{"formula": "wurtzite aluminium nitride", "sg": "P6_3mc", "case": "Zn replacing Al paired with an interstitial H atom (Zn_Al–H_i), total magnetic moment 1 μB for q = -1 and 0 μB for q = -2", "xc": "DD-r²SCAN", "remark": "one charge is never the lowest (negative U); the pair isn't bound at some charges", "mass-weighted displacement ΔQ between the charge states (-1/-2) [amu^½ Å]": 1.56, "largest displacement of an atom between the charge states (-1/-2) [Å]": 0.30}
{"formula": "Ni2Al3", "sg": "P-3m1", "case": "vacancy-mediated Ru diffusion, substitutional on the Al site, paired with an Al vacancy, chemical potentials limited by the elemental phases or spontaneous vacancy formation, competing compounds neglected", "xc": "PBEsol on r²SCAN geometries", "remark": "the same calculation in r2SCAN missed its lab check; diffusion in real samples may be far faster", "activation energy of diffusion with equilibrium vacancies (Ni-rich) [eV]": 3.10, "activation energy of diffusion with equilibrium vacancies (Al-rich) [eV]": 4.14}
{"formula": "SiO2(101) (α-cristobalite, 4.9 single silanols/nm²)", "case": "band of the antisymmetric Si-O stretch of OH bonded to Si (one mode per cell) at the reacting site after the step Si-O-H* + HfCl4 → Si-O-HfCl3* + HCl (earlier: SiCl4 binds at O-H and loses Cl as HCl, then H2O replaces the grafted group's Cl with OH, releasing HCl (three times)), computational cell 1.6 nm² in area", "xc": "r²SCAN+rVV10", "remark": "such values missed their lab check in r2SCAN+rVV10; the product may have lower forms", "harmonic wavenumber [cm-1]": 981, "harmonic wavenumber with D in place of H [cm-1]": 977}
{"formula": "Al(N(CH3)2)3 adsorbed on Al/Sc-terminated Al3Sc(111) precovered with 6.9 Cl per nm²", "case": "slab area 2.03 × 10⁻¹⁴ cm² per cell", "xc": "rev-vdW-DF2", "remark": "the layer rearranges into a higher form than its reference, and a lower one may exist", "shortest bond from adsorbate Al to surface Al [Å]": 2.76, "shortest bond from adsorbate Al to surface Sc [Å]": 3.05, "shortest bond from adsorbate N to surface Sc [Å]": 2.34, "shortest bond from adsorbate N to surface Al [Å]": 2.04, "longest Al-N bond length within the adsorbate [Å]": 1.95, "longest C-N bond length within the adsorbate [Å]": 1.49}
{"formula": "amorphous SnO2 network", "case": "reaction Sn-O + NH3 → Sn-NH2 + H-O of one molecule with one Sn-O bond, attack on Sn bonded to 5 O, cleaving one typical 2.06 Å bond to O that links 3 Sn, at 119° and 131° to that bond", "xc": "rev-vdW-DF2 on r²SCAN+rVV10 geometries", "remark": "barely checked against measurements; a learned potential made the glass; other bonds change too; probably about 0.2 eV too low, to judge by coupled cluster on molecules; the search is unsure in glasses with a metal", "transition-state energy (relative to the free gas and the empty glass) [eV]": 2.84, "activation barrier (from the molecule's lowest state beside the bond) [eV]": 0.70}
{"formula": "GaF3(01-12) carrying one additional GaF3 formula unit", "case": "reaction GaBr* + F* + SiBr4(g) → GaBr2* + SiFBr3(g) at the added Ga atom (originally bonded to 6 F), periodic surface cell, 2.01 nm² in area", "xc": "r²SCAN+rVV10", "remark": "not checked against measurements; a state may be metastable", "reaction energy of the ligand's uptake [eV]": -0.83}
{"formula": "non-crystalline Ga-Zn oxide of metal composition Ga:Zn = 5:1", "case": "O atom (bonded to 2 Ga and 1 Zn at 1.83 to 1.98 Å), melt-quench model no. 3, without defects", "xc": "LAK on r²SCAN geometries", "remark": "such values missed their lab check; a learned potential made the glass", "quadrupole coupling C_Q of ¹⁷O [MHz]": 4.39}
{"formula": "rutile MgF2", "sg": "P42/mnm", "case": "Be on Mg's site", "xc": "DFT (r2SCAN)", "distance from the Be atom to its nearest neighbour, F (charge +1) [Å]": 1.57, "displacement of the Be atom from the lattice site (charge +1) [Å]": 0.41}